* silicon-I, H_i diffusion, path: the lowest for long-range travel, charge -1: hybrid DFT (HSE06) (remark: the same calculation in r2SCAN missed its lab check) ΔP_min, lowest principal value of the transition-state elastic dipole tensor less the orientational average of the ground-state one (P > 0 for expansion) -6.2 eV, intermediate principal value of the saddle-point elastic dipole tensor relative to the orientation-averaged ground state (positive = expansive) 2.5 eV, maximum eigenvalue of the elastic dipole difference P_saddle − ⟨Pgs⟩, with ⟨ ⟩ the average over orientations (positive = expansive) 2.5 eV
* cubic molybdenum (Im-3m, cubic), tantalum–vacancy pair moving on the molybdenum sublattice, path: the lowest for long-range travel: DFT (r2SCAN) (remark: a rival form or path lies close; the same calculation in PBEsol missed its lab check) ΔP_min, lowest principal value of the transition-state elastic dipole tensor less the orientational average of the ground-state one (P > 0 for expansion) -4.4 eV, intermediate principal value of the saddle-point elastic dipole tensor relative to the orientation-averaged ground state (positive = expansive) 2.6 eV, maximum eigenvalue of the elastic dipole difference P_saddle − ⟨Pgs⟩, with ⟨ ⟩ the average over orientations (positive = expansive) 3.1 eV